Simulation summary

At the rev-vdW-DF2 level, SiHF₂(ads) on HfSi(210) (Si-term., b < c < a) shows a shortest bond from adsorbate Si to surface Hf of 2.69 Å, a shortest bond from adsorbate F to surface Hf of 2.18 Å, a longest F-Si bond length within the adsorbate of 1.79 Å and a Si-H bond length within the adsorbate of 1.50 Å.